DFT results

Cu$_2$CdSiSe$_4$ (I$\bar{4}$2m) was studied in HSE06 hybrid DFT, where its computed minimum direct energy gap equals 1.52 eV.